DFT results

## free-standing (101) slab of polar orthorhombic (Pca21) Hf₀.₅Zr₀.₅O₂ with 8 cation layers, +3% in-plane biaxial strain, no adsorbates, polar axis along [001], Hf and Zr on alternating planes
PBEsol on r²SCAN+rVV10 geometries results
remark: not checked against measurements
ΔE_bulk of the parent crystal at the same strain vs. the strain-free m-phase (P21/c): 119.9 meV per cation